Computed values

crystal & case & method & remark & result \\
\hline
gaseous Ti(SiH3)(OMe)3 & name: trimethoxo(silyl)titanium & G0W0@ωB97X-D3(BJ)//ωB97X-D3(BJ) & not checked against measurements & binding energy of occupied level 1 (counted from the highest, with levels of like energy grouped) 8.6 eV; binding energy of occupied level 2 (counted from the highest, with levels of like energy grouped) 10.6 eV; binding energy of occupied level 3 (counted from the highest, with levels of like energy grouped) 10.9 eV; binding energy of occupied level 4 (counted from the highest, with levels of like energy grouped) 11.5 eV; binding energy of occupied level 5 (counted from the highest, with levels of like energy grouped) 11.7 eV; binding energy of occupied level 6 (counted from the highest, with levels of like energy grouped) 15.4 eV \\
gaseous InBr3(SMe2) & name: tribromo(dimethyl sulfide)indium & G0W0@ωB97X-D3(BJ)//ωB97X-D3(BJ) & - & binding energy of occupied level 1 (counted from the highest, with levels of like energy grouped) 10.3 eV \\
gaseous SiCl2(NH3) & name: amminedichlorosilicon & G0W0@ωB97X-D3(BJ)//ωB97X-D3(BJ) & - & binding energy of occupied level 1 (counted from the highest, with levels of like energy grouped) 8.7 eV; binding energy of occupied level 2 (counted from the highest, with levels of like energy grouped) 10.9 eV; binding energy of occupied level 3 (counted from the highest, with levels of like energy grouped) 11.4 eV; binding energy of occupied level 4 (counted from the highest, with levels of like energy grouped) 11.5 eV; binding energy of occupied level 5 (counted from the highest, with levels of like energy grouped) 12.2 eV; binding energy of occupied level 6 (counted from the highest, with levels of like energy grouped) 13.0 eV \\